Calculated properties

[PBE0-D3(BJ)//ωB97X-D3(BJ)] polar dissociation of an isolated MoH₂Cl molecule by electron impact to isomerized MoHCl⁺ and H⁻ (remark: not checked against measurements): thermochemical threshold at 0 K = 9.88 eV
[PBE0-D3(BJ)//ωB97X-D3(BJ)] gas-phase dissociative ionization e⁻ + NEtMe2 → NMe2⁺ + C2H5 + 2 e⁻, parent molecule: ethyldimethylamine (remark: a ground state's spin is unsure; the ion is taken intact, though it has a lower isomer): thermochemical threshold at 0 K = 11.79 eV
[B2GP-PLYP-D3(BJ)//ωB97X-D3(BJ)] gas-phase dissociative ionization e⁻ + BMe2(OtBu) → BMe2⁺ + OtBu + 2 e⁻ (remark: not checked against measurements): thermochemical threshold at 0 K = 11.77 eV
[PBE0-D3(BJ)//ωB97X-D3(BJ)] gas-phase dissociative electron attachment e⁻ + MeNO2 → CH2NO2 + H⁻, parent molecule: nitromethane (remark: not checked against measurements): thermochemical threshold at 0 K = 3.55 eV
[r2SCAN-D4//ωB97X-D3(BJ)] fragmentation of a free YBr molecule into atomic yttrium and the Br⁻ anion upon electron capture (remark: not checked against measurements; an atom's spin-orbit lowering may be too small): thermochemical threshold at 0 K = 0.99 eV
[r2SCAN-D4//ωB97X-D3(BJ)] gas-phase dissociative ionization e⁻ + MoCpMe2 → MoMe2⁺ + Cp + 2 e⁻ (remark: not checked against measurements; a ground state's spin is unsure): thermochemical threshold at 0 K = 10.55 eV
[PBE0-D3(BJ)//ωB97X-D3(BJ)] HfCl⁻ + H dissociation channel of electron attachment to an isolated HfHCl molecule (remark: not checked against measurements): thermochemical threshold at 0 K = 2.36 eV
[r2SCAN-D4//ωB97X-D3(BJ)] ion-pair production in the gas phase (e + GaCl₃(PH₃) → GaCl₂(PH₃)⁺ + Cl⁻ + e) (remark: not checked against measurements): thermochemical threshold at 0 K = 7.51 eV
[ωB97M-V//ωB97X-D3(BJ)] the gas-phase ion-pair formation e⁻ + ZnMe(OAc) → Zn(OAc)⁺ + CH3⁻ + e⁻ (remark: not checked against measurements): thermochemical threshold at 0 K = 11.06 eV
[CCSD(T)//ωB97X-D3(BJ)] formation of rearranged SiCl₃CH₂⁺ from CH₂(SiCl₃)₂ by electron impact in the gas phase (other products: SiCl₃ + 2e⁻), parent molecule: bis(trichlorosilyl)methane (remark: not checked against measurements): thermochemical threshold at 0 K = 12.64 eV
[PBE0-D3(BJ)//ωB97X-D3(BJ)] gas-phase dissociative electron attachment e⁻ + TaF5(PMe3) → TaF5⁻ + PMe3 (remark: not checked against measurements): thermochemical threshold at 0 K = 0.19 eV
[ωB97M-V//ωB97X-D3(BJ)] SH⁺ + Y + 2e⁻ fragmentation channel of gas-phase Y(SH) under electron ionization (remark: not checked against measurements; an atom's spin-orbit lowering may be too small): thermochemical threshold at 0 K = 14.23 eV
[PBE0-D3(BJ)//ωB97X-D3(BJ)] gas-phase dissociative ionization e⁻ + Ru(acac)2(CO) → Ru(acac)(CO) + acac⁺ (rearranged) + 2 e⁻, acac: acetylacetonato (remark: not checked against measurements): thermochemical threshold at 0 K = 12.10 eV
[r2SCAN-D4//ωB97X-D3(BJ)] ion-pair production in the gas phase (e + ZrHF₂ → ZrHF⁺ + F⁻ + e) (remark: not checked against measurements): thermochemical threshold at 0 K = 10.74 eV
[PBE0-D3(BJ)//ωB97X-D3(BJ)] gas-phase dissociative ionization e⁻ + AlMe2(O2CH) → AlMe(O2CH) + CH3⁺ + 2 e⁻ (remark: not checked against measurements): thermochemical threshold at 0 K = 13.54 eV
[PBE0-D3(BJ)//ωB97X-D3(BJ)] the gas-phase dissociative electron attachment e⁻ + SiMe3Cl → SiMe3⁻ + Cl (remark: not checked against measurements): thermochemical threshold at 0 K = 4.23 eV
[r2SCAN-D4//ωB97X-D3(BJ)] gas-phase ion-pair formation e⁻ + Rh(Me-amd)2 → Rh(Me-amd)⁺ + Me-amd⁻ + e⁻, Me-amd: N,N'-dimethylacetamidinato (remark: not checked against measurements): thermochemical threshold at 0 K = 8.59 eV
[ωB97M-V//ωB97X-D3(BJ)] gas-phase dissociative electron attachment e⁻ + nBuNH2 → NH2CH2CH2 + C2H5⁻, parent molecule: butylamine (remark: not checked against measurements): thermochemical threshold at 0 K = 3.97 eV
[r2SCAN-D4//ωB97X-D3(BJ)] gas-phase ion-pair formation e⁻ + Ga(vinyl)2 → Ga(vinyl)⁺ + C2H3⁻ + e⁻ (remark: not checked against measurements): thermochemical threshold at 0 K = 9.05 eV
[CCSD(T)//ωB97X-D3(BJ)] gas-phase dissociative ionization e⁻ + AlH(OMe) → Al(OMe)⁺ + H + 2 e⁻ (remark: not checked against measurements): thermochemical threshold at 0 K = 10.16 eV
[B2GP-PLYP-D3(BJ)//ωB97X-D3(BJ)] gas-phase dissociative ionization e⁻ + CuCp(C2Me2) → Cu(C2Me2)⁺ + Cp + 2 e⁻, C2Me2: 2-butyne (remark: not checked against measurements): thermochemical threshold at 0 K = 9.42 eV
[ωB97M-V//ωB97X-D3(BJ)] gas-phase dissociative electron attachment e⁻ + SnH(NMe2) → SnH⁻ + NMe2 (remark: not checked against measurements): thermochemical threshold at 0 K = 1.56 eV
[ωB97M-V//ωB97X-D3(BJ)] gas-phase dissociative ionization e⁻ + Mo(C2Me2)(CO)4 → Mo(C2Me2)(CO)3 + CO⁺ + 2 e⁻, C2Me2: 2-butyne (remark: not checked against measurements): thermochemical threshold at 0 K = 15.81 eV
[B2GP-PLYP-D3(BJ)//ωB97X-D3(BJ)] gas-phase ion-pair formation e⁻ + AlH2(OiPr) → AlH(OiPr)⁺ + H⁻ + e⁻ (remark: not checked against measurements): thermochemical threshold at 0 K = 9.62 eV
[ωB97M-V//ωB97X-D3(BJ)] the gas-phase dissociative electron attachment e⁻ + Rh(acac)(C2H4) → Rh(C2H4)⁻ + acac, acac: acetylacetonato (remark: not checked against measurements; spin-contaminated): thermochemical threshold at 0 K = 3.07 eV
[ωB97M-V//ωB97X-D3(BJ)] gas-phase dissociative ionization e⁻ + tBuOH → CH3C(CH2)(CH3)OH⁺ (rearranged) + H + 2 e⁻, parent molecule: tert-butanol: thermochemical threshold at 0 K = 10.09 eV
[PBE0-D3(BJ)//ωB97X-D3(BJ)] gas-phase dissociative ionization e⁻ + TiF4(PMe3) → TiF4⁺ + PMe3 + 2 e⁻ (remark: not checked against measurements): thermochemical threshold at 0 K = 15.03 eV
[ωB97M-V//ωB97X-D3(BJ)] gas-phase dissociative electron attachment e⁻ + BCl3(PMe3) → BCl2(PMe3) + Cl⁻ (remark: not checked against measurements): thermochemical threshold at 0 K = 1.15 eV
[r2SCAN-D4//ωB97X-D3(BJ)] reaction AlCl₃(CO)(g) + e⁻ → AlCl₂(CO)⁺(g) + Cl(g) + 2e⁻ (remark: not checked against measurements): thermochemical threshold at 0 K = 12.13 eV
[r2SCAN-D4//ωB97X-D3(BJ)] dissociative ionization of gaseous TaCl₂Br into TaCl₂ + Br⁺ + 2 e⁻ by electron impact (remark: not checked against measurements; a ground state's spin is unsure): thermochemical threshold at 0 K = 15.97 eV
[B2GP-PLYP-D3(BJ)//ωB97X-D3(BJ)] dissociative electron ionisation of an isolated CF₃CHF molecule into CF₃⁺, neutral CHF and 2 outgoing electrons, parent molecule: 1,2,2,2-tetrafluoroethyl radical (remark: not checked against measurements): thermochemical threshold at 0 K = 12.98 eV
[PBE0-D3(BJ)//ωB97X-D3(BJ)] dissociative electron ionisation of an isolated MoBr molecule (products: Mo, Br⁺, 2 e⁻) (remark: not checked against measurements; includes a large, rough spin-orbit shift): thermochemical threshold at 0 K = 14.95 eV